MS-PBEl run on tetragonal Y2SiS in I41/amd, (101) facet, 10.1 Å thick film finished: work function = 3.83 eV